Computed values

formula	symmetry	functional	remark	enthalpy of formation [eV atom⁻¹]
InO3Sb	Pnma	GAM	-	-1.2
GeNbO4	Cmmm	LAK	doubtful: it includes the strain energy of another functional's geometry	-2.4
TaAu3	I4/mmm	DFT (r2SCAN)	-	0.0
S2Se2TaW	R3m	optB88-vdW	doubtful: it includes the strain energy of another functional's geometry	-1.0
Ag8Cd	I4/mmm	DFT (r2SCAN)	-	0.0
CoHf2Ir2MoSi3	Amm2	r²SCAN-L	doubtful: it includes the strain energy of another functional's geometry	-0.8
Au4AgGa	Cmmm	DFT (r2SCAN)	-	0.0
CuMnP2Y	I-4m2	RPA@PBEsol	not the ground state; doubtful: it includes the strain energy of another functional's geometry	-0.7
TaWNb2Si4As4	I4mm	DFT (r2SCAN)	-	-0.5
Bi2ScSe4	R-3m	DFT (LDA)	-	-0.7
ordered Cd0.5Zn0.5O	Pmmn	DFT-PBEsol	-	-1.2
IrO3	R-3c	DFT-PBEsol	-	-0.6